Compound; Case; Method; Remark; EA [eV]
MgCaCl4; sheet; PW91; -; 2.77
gallium(II) telluride; sheet, biaxially strained in plane by +6%; r2SCAN; -; 4.48
Ga2SeS; sheet; PBE; doubtful; 3.89
cobalt(II) chloride; sheet; PBE+U; -; 4.80
BiSbSeTe2; sheet, +1.5% uniaxial strain in its plane, at right angles to a shortest lattice vector; PBEsol; -; 4.58
ZnHgBr4; sheet, biaxially strained in plane by +1.2%; PBE+D4; -; 4.84
Sn2STe; sheet, biaxially strained in plane by +2%; PBE; -; 3.53
Al2SeS; sheet, biaxially strained in plane by +1.5%; r2SCAN; -; 3.89
tungsten diselenide; sheet; r2SCAN; -; 3.65
platinum diselenide; sheet; PBE; -; 4.37
In3Se2S; sheet; PBE; -; 4.57
MoTe2; sheet, +1.6% uniaxial strain in its plane, at right angles to a shortest lattice vector, other dimensions held; LDA; -; 4.04